DFT results

Ti2Hf2N4SO in Amm2, no. 38 | WC | hole mass (harmonic mean over directions) 0.608 m_e
GeSbS3 in R-3 | DFT (LDA) (remark: doubtful: the gap is so narrow that the bands may be inverted) | hole mass (harmonic mean over directions) 0.305 m_e
LuLiSeTe in P3m1, no. 156 | MVS | hole mass (harmonic mean over directions) 0.388 m_e
CaMg5Se6 in C2/m | DFT-r2SCAN | hole mass (harmonic mean over directions) 0.415 m_e
LaBaNO in R3m, no. 160 | DFT-r2SCAN | hole mass (harmonic mean over directions) 1.130 m_e
MgBaCO3F2 in P63/m, no. 176 | r²SCAN+D4 | hole mass (harmonic mean over directions) 5.552 m_e
Zn5MgS3Se3 in P3m1, no. 156 | mBJ | hole mass (harmonic mean over directions) 0.577 m_e
Al2InP2As in P3m1, no. 156 | mBJ | hole mass (harmonic mean over directions) 0.306 m_e
CdKCl2Br in P4/mmm, no. 123 | LDA (VWN) (remark: doubtful) | hole mass (harmonic mean over directions) 0.532 m_e
Na2LaBiTe4 in P2/m | DFT-HSE06 | hole mass (harmonic mean over directions) 0.383 m_e
CuAu5As2 in I4/mmm | DFT-r2SCAN (remark: doubtful: two programs disagree under PBEsol) | hole mass (harmonic mean over directions) 0.131 m_e
IrLiS2 in P63/mmc, no. 194 | DFT-PBEsol | hole mass (harmonic mean over directions) 1.136 m_e
ordered Al0.4In0.2Ga0.4As in Cm, no. 8 | HLE16 | hole mass (harmonic mean over directions) 0.205 m_e
GaSbO4 in P21/c | DFT-r2SCAN | hole mass (harmonic mean over directions) 1.429 m_e
PbGeSeTe in R3m, no. 160 | DFT-r2SCAN | hole mass (harmonic mean over directions) 0.267 m_e
Cd4SbAsCl2 in I-4, no. 82 | optB88-vdW | hole mass (harmonic mean over directions) 1.555 m_e
ordered Sb2Te1.25S1.75 in Pm, no. 6 | r²SCAN+rVV10 | hole mass (harmonic mean over directions) 0.587 m_e
In2Ca2Se5 in P-3m1, no. 164 | r²SCAN+D3(BJ) | hole mass (harmonic mean over directions) 0.552 m_e
SnCa2Te3 in P-3m1, no. 164 | DFT (LDA) | hole mass (harmonic mean over directions) 0.278 m_e
HgAu2GeS2Te2 in C2, no. 5 | optPBE-vdW (remark: doubtful) | hole mass (harmonic mean over directions) 0.859 m_e
LuScTa2O8 in C2 | DFT-PBEsol | hole mass (harmonic mean over directions) 2.081 m_e | shear modulus (Hill average) 72.39 GPa | Young's modulus (Hill average) 190.6 GPa | Poisson's ratio (Hill average) 0.317 | longitudinal speed of sound in a polycrystal 5.567 km/s
GaBiO3 in Cm, no. 8 | DFT-r2SCAN | hole mass (harmonic mean over directions) 0.975 m_e
MgPb4S3Se2 in I4mm, no. 107 | DFT-r2SCAN | hole mass (harmonic mean over directions) 0.287 m_e
LaAlOTe2 in Pca21 | DFT-HSE06 | hole mass (harmonic mean over directions) 0.438 m_e